{"formula": "AlMnO₄", "sg": "I4₁md, no. 109", "xc": "r2SCAN+U", "reflectance (450 nm) [%]": 24, "reflectance (550 nm) [%]": 22, "reflectance (633 nm) [%]": 19, "reflectance (650 nm) [%]": 19}
{"formula": "SnTiCu₂", "sg": "P4/mmm, no. 123", "xc": "r2SCAN", "reflectance (450 nm) [%]": 43, "reflectance (550 nm) [%]": 39, "reflectance (633 nm) [%]": 47, "reflectance (650 nm) [%]": 49}
{"formula": "ZnHg₂O₃", "sg": "Cmc2₁, no. 36", "xc": "r2SCAN", "reflectance (450 nm) [%]": 18, "reflectance (550 nm) [%]": 18, "reflectance (633 nm) [%]": 19, "reflectance (650 nm) [%]": 19}
{"formula": "Pt₂NiMg₈", "sg": "Immm, no. 71", "xc": "r2SCAN", "reflectance (450 nm) [%]": 63, "reflectance (550 nm) [%]": 57, "reflectance (633 nm) [%]": 65, "reflectance (650 nm) [%]": 66}
{"formula": "GaPdYLa", "sg": "Amm2, no. 38", "xc": "r2SCAN", "reflectance (450 nm) [%]": 43, "reflectance (550 nm) [%]": 46, "reflectance (633 nm) [%]": 54, "reflectance (650 nm) [%]": 54}
{"formula": "Zr2PdAl3", "sg": "R-3m", "xc": "r2SCAN", "reflectance (450 nm) [%]": 48, "reflectance (550 nm) [%]": 51, "reflectance (633 nm) [%]": 54, "reflectance (650 nm) [%]": 55}
{"formula": "triiron aluminide", "sg": "R-3m, no. 166", "xc": "r2SCAN", "reflectance (450 nm) [%]": 50, "reflectance (550 nm) [%]": 59, "reflectance (633 nm) [%]": 62, "reflectance (650 nm) [%]": 62}
{"formula": "Mo₆WNb₅", "sg": "Immm, no. 71", "xc": "r2SCAN", "reflectance (450 nm) [%]": 58, "reflectance (550 nm) [%]": 53, "reflectance (633 nm) [%]": 57, "reflectance (650 nm) [%]": 59}
{"formula": "MoNbTi₂", "sg": "Cmcm, no. 63", "xc": "r2SCAN", "reflectance (450 nm) [%]": 52, "reflectance (550 nm) [%]": 55, "reflectance (633 nm) [%]": 61, "reflectance (650 nm) [%]": 63}
{"formula": "Al₅Fe₂Ti", "sg": "I4/mmm, no. 139", "xc": "r2SCAN", "reflectance (450 nm) [%]": 52, "reflectance (550 nm) [%]": 54, "reflectance (633 nm) [%]": 56, "reflectance (650 nm) [%]": 56}
{"formula": "AgMg₄Ca", "sg": "Pmma, no. 51", "xc": "r2SCAN", "reflectance (450 nm) [%]": 80, "reflectance (550 nm) [%]": 80, "reflectance (633 nm) [%]": 77, "reflectance (650 nm) [%]": 76}
{"formula": "Zn₂PdMg₃Y₃", "sg": "P-62m, no. 189", "xc": "r2SCAN", "reflectance (450 nm) [%]": 46, "reflectance (550 nm) [%]": 68, "reflectance (633 nm) [%]": 68, "reflectance (650 nm) [%]": 65}
{"formula": "MgVRh", "sg": "P4/nmm", "xc": "r2SCAN", "reflectance (450 nm) [%]": 58, "reflectance (550 nm) [%]": 61, "reflectance (633 nm) [%]": 66, "reflectance (650 nm) [%]": 67}
{"formula": "Zn₄Pd₄Hf₃", "sg": "Immm, no. 71", "xc": "r2SCAN", "reflectance (450 nm) [%]": 47, "reflectance (550 nm) [%]": 55, "reflectance (633 nm) [%]": 59, "reflectance (650 nm) [%]": 59}
{"formula": "Ti2Ni2PtCuAl2", "sg": "P-4m2", "xc": "r2SCAN", "reflectance (450 nm) [%]": 44, "reflectance (550 nm) [%]": 46, "reflectance (633 nm) [%]": 41, "reflectance (650 nm) [%]": 41}
{"formula": "Ga₅Hf₂", "sg": "P4/mbm, no. 127", "xc": "r2SCAN", "reflectance (450 nm) [%]": 53, "reflectance (550 nm) [%]": 57, "reflectance (633 nm) [%]": 58, "reflectance (650 nm) [%]": 60}
{"formula": "Ga₂Rh₃Mg", "sg": "P4/mmm, no. 123", "xc": "r2SCAN", "reflectance (450 nm) [%]": 49, "reflectance (550 nm) [%]": 50, "reflectance (633 nm) [%]": 51, "reflectance (650 nm) [%]": 51}
{"formula": "TiSc₄As₅", "sg": "I4/m, no. 87", "xc": "r2SCAN", "reflectance (450 nm) [%]": 43, "reflectance (550 nm) [%]": 44, "reflectance (633 nm) [%]": 43, "reflectance (650 nm) [%]": 42}
{"formula": "Ga₄PdRhSr₂", "sg": "Amm2, no. 38", "xc": "r2SCAN", "reflectance (450 nm) [%]": 39, "reflectance (550 nm) [%]": 51, "reflectance (633 nm) [%]": 64, "reflectance (650 nm) [%]": 65}
{"formula": "IrRu₄Nb₄", "sg": "I4/mmm, no. 139", "xc": "r2SCAN", "reflectance (450 nm) [%]": 60, "reflectance (550 nm) [%]": 59, "reflectance (633 nm) [%]": 60, "reflectance (650 nm) [%]": 61}
{"formula": "In₃Pt₂Ti₂Sc", "sg": "Amm2, no. 38", "xc": "r2SCAN", "reflectance (450 nm) [%]": 54, "reflectance (550 nm) [%]": 58, "reflectance (633 nm) [%]": 56, "reflectance (650 nm) [%]": 57}
{"formula": "Au₃Mg₂", "sg": "Fdd2, no. 43", "xc": "r2SCAN", "reflectance (450 nm) [%]": 71, "reflectance (550 nm) [%]": 71, "reflectance (633 nm) [%]": 71, "reflectance (650 nm) [%]": 72}
{"formula": "Rh4BiSb12", "sg": "Im-3", "xc": "r2SCAN", "reflectance (450 nm) [%]": 58, "reflectance (550 nm) [%]": 55, "reflectance (633 nm) [%]": 53, "reflectance (650 nm) [%]": 53}
{"formula": "TiNiIr2", "sg": "P4/mmm", "xc": "r2SCAN", "reflectance (450 nm) [%]": 68, "reflectance (550 nm) [%]": 64, "reflectance (633 nm) [%]": 61, "reflectance (650 nm) [%]": 62}
{"formula": "Cu₂TaZrGe₄", "sg": "P4mm, no. 99", "xc": "r2SCAN", "reflectance (450 nm) [%]": 51, "reflectance (550 nm) [%]": 56, "reflectance (633 nm) [%]": 58, "reflectance (650 nm) [%]": 59}
{"formula": "Ir₄HfLa₂Ge₃", "sg": "P-4m2, no. 115", "xc": "r2SCAN", "reflectance (450 nm) [%]": 46, "reflectance (550 nm) [%]": 40, "reflectance (633 nm) [%]": 42, "reflectance (650 nm) [%]": 42}
{"formula": "AlZn₂Y₂", "sg": "Cmmm, no. 65", "xc": "r2SCAN", "reflectance (450 nm) [%]": 50, "reflectance (550 nm) [%]": 45, "reflectance (633 nm) [%]": 50, "reflectance (650 nm) [%]": 52}
{"formula": "Pt₅Pd₂Zr", "sg": "Fmmm, no. 69", "xc": "r2SCAN", "reflectance (450 nm) [%]": 65, "reflectance (550 nm) [%]": 69, "reflectance (633 nm) [%]": 68, "reflectance (650 nm) [%]": 68}
{"formula": "Ir₅Ta₄", "sg": "I4/mmm, no. 139", "xc": "r2SCAN", "reflectance (450 nm) [%]": 54, "reflectance (550 nm) [%]": 55, "reflectance (633 nm) [%]": 54, "reflectance (650 nm) [%]": 53}
{"formula": "La2IrS", "sg": "R-3m", "xc": "r2SCAN+rVV10", "reflectance (450 nm) [%]": 40, "reflectance (550 nm) [%]": 36, "reflectance (633 nm) [%]": 35, "reflectance (650 nm) [%]": 33}
{"formula": "Li8InO6", "sg": "R-3", "xc": "r2SCAN", "reflectance (450 nm) [%]": 4, "reflectance (550 nm) [%]": 4, "reflectance (633 nm) [%]": 2, "reflectance (650 nm) [%]": 1}
{"formula": "VSiP", "sg": "C2/m, no. 12", "xc": "r2SCAN", "reflectance (450 nm) [%]": 54, "reflectance (550 nm) [%]": 52, "reflectance (633 nm) [%]": 55, "reflectance (650 nm) [%]": 55}